Computed values

1. TiS (space group P-6m2), Br substituting for S, substituted fraction x = 1/18: r²SCAN+rVV10 mean density of states in a window of roughly ±0.4 eV centred on E_F 0.308 states/eV per atom
2. K2IrBr6 (space group C2/m), (001) surface, 5.9 Å film: PBEsol mean density of states in a window of roughly ±0.2 eV centred on E_F 0.726 states/eV per atom, electron spin polarization in an energy window around E_F -70.09 %, largest atomic spin magnetic moment 0.546 μ_B
3. Pd2B (space group Pnnm), Cu substituting for Pd, 1 in 16: HSE06 (remark: doubtful: it includes the strain energy of another functional's geometry) substitution energy E_sub 1.3 eV
4. VNb2Hf2C5 (space group R-3m), neutral vanadium vacancy defect, cell size N_atoms = 40: HSE12s mean density of states in a window of roughly ±0.4 eV centred on E_F 0.212 states/eV per atom
5. Sn3Rh2IrSc3 (space group P-62m): LDA calculated band gap 0.0 eV
6. AlNi3YB (space group P6/mmm), neutral C interstitial, vs. pure elements, 36 atoms/cell: BEEF-vdW (remark: doubtful: it includes the strain energy of another functional's geometry) E_form 2.1 eV
7. Pb3RuO6 (space group Cmc2_1), neutral O vacancy defect (site 1 of 4), cell size N_atoms = 40: rVV10 mean outward displacement of first-shell atoms from the defect site 0.160 Å, maximum atomic displacement in the host lattice 1.105 Å
8. Ga2TeSe (space group Pnma), sheet, 1L: HSE06+D3 electron band mass 0.19 m_e
9. MoSmO4 (space group I4_1/amd): MACE-MPA-0 (machine-learned potential) polycrystalline shear modulus in the Voigt-Reuss-Hill approximation 21.55 GPa, aggregate Young's modulus Y (VRH) 60.75 GPa, second-order elastic constant C11 122.0 GPa, second-order elastic constant C12 104.1 GPa, second-order elastic constant C13 81.04 GPa, second-order elastic constant C33 269.7 GPa
10. NiPdCo(100) surface (space group C2/m), 5.3 Å slab: HSE06 mean density of states in a window of roughly ±0.2 eV centred on E_F 0.268 states/eV per atom, electron spin polarization in an energy window around E_F -4.88 %, largest atomic spin magnetic moment 2.303 μ_B
11. Zr2CoSi (space group Pmc21): SevenNet-l3i5 (machine-learned potential) (remark: without LO-TO splitting) maximum zone-center phonon frequency (no LO-TO splitting) 339 cm⁻¹
12. CrNb4N5(001) surface (space group I4/m), 6.5 Å slab: r2SCAN total magnetic moment per atom 0.3 Bohr magnetons per atom
13. PdIr2Fe(11-20) surface (space group R-3m), 4.0 Å slab: HSE06 (remark: doubtful: it includes the strain energy of another functional's geometry) γ_surf 2.4 J m-2
14. Al3PtRu2 (space group Cmmm), Cd substituting for Al (14-fold site), substituted fraction x = 1/12: PBEsol mean density of states in a window of roughly ±0.4 eV centred on E_F 0.475 states/eV per atom
15. MoVW2S2Te5Se (space group P1): HSE06+D3(BJ) mean density of states in a window of roughly ±0.4 eV centred on E_F 0.272 states/eV per atom
16. In4Rh3 (space group R-3m), neutral interstitial In, 28-atom cell, Rh-rich growth conditions: PET-OMat-S (machine-learned potential) E_form 1.9 eV